Simulation summary

Within r2SCAN, TiMo2Al2 in P4/mbm (-2.4% biaxial strain in the (110) plane) is found to have an electronic DOS in a window of about ±0.2 eV centered on the Fermi energy of 0.328 states/eV per atom, an E_strain of 21.89 meV/atom and an average in-plane stress (tensile positive) of -9.819 GPa.
Fe5Co2Pd in I-4m2 ((001)-plane biaxial strain: +1.5%) was studied in PBEsol, where its V/N equals 11.8 A^3/atom.
Within HSE06, RuPtNi3Al5 in P4mm (remark: doubtful: it includes the strain energy of another functional's geometry) is found to have a formation energy per atom of -0.87 eV atom⁻¹.
Within PET-OMAD-S (machine-learned potential), CrV2MoN4 in P-3m1 ((0001)-plane biaxial strain: +2%) is found to have an E_strain of 14.14 meV/atom and an average in-plane stress (tensile positive) of 12.71 GPa.
Within MACE-MPA-0 (machine-learned potential), Tl2HgSnS4 in C2 is found to have a formation energy per atom of -0.34 eV atom⁻¹.
ZrIr2SiGe in I4mm was studied in r2SCAN, where its electronic DOS in a window of about ±0.4 eV centered on the Fermi energy equals 0.338 states/eV per atom.
Within MACE-MPA-0 (machine-learned potential), Mn6SSeTe4 in P3m1 (remark: without LO-TO splitting) is found to have a top zone-centre optical mode of 274 cm^-1.
Within HSE06, GeZrTi2O8 in P422 (on the lattice of HfZrTi2O8) is found to have a calculated direct band gap of 1.653 eV.
In5Bi3S3 in Pmm2 was studied in PET-OMAD-S (machine-learned potential), where its Hill shear modulus equals 9.87 GPa, its isotropic Young's modulus in the Voigt–Reuss–Hill (VRH) scheme equals 26.00 GPa, its Voigt-Reuss-Hill Poisson ratio ν_VRH equals 0.316, its polycrystalline P-wave velocity equals 2.550 km s⁻¹, its isotropic aggregate VS equals 1.322 km s⁻¹ and its ΘD (elastic) equals 135.1 K.
Within PBEsol, Ni3Mn3Ga2 in Pmmm (remark: not the ground state) is found to have a polycrystalline P-wave velocity of 5.379 km s⁻¹, an isotropic aggregate VS of 2.780 km s⁻¹ and a ΘD (elastic) of 407.3 K.
Rh3Ni5 in I-4m2 was studied in HSE12s (remark: doubtful: the cell isn't fully relaxed), where its electronic DOS in a window of about ±0.2 eV centered on the Fermi energy equals 0.317 states/eV per atom, its degree of spin polarisation around EF equals -56.49 % and its maximum local spin moment equals 1.381 Bohr magnetons.
CrMnAs2 in Pmn21 ((100)-plane biaxial strain: +1%) was studied in PBEsol+DMFT, where its largest lasting magnetic moment of any d shell in the paramagnetic regime equals 1.821 Bohr magnetons and its largest instantaneous d-shell magnetic moment equals 2.541 Bohr magnetons.